First-principles data

At the r2SCAN meta-GGA level, the W-C pair (W on Ru's site and interstitial C) in Ru (P63/mmc) (96-site supercell) shows a distance between the tungsten and carbon atoms in the most energetically favorable arrangement found of 2.07 Å.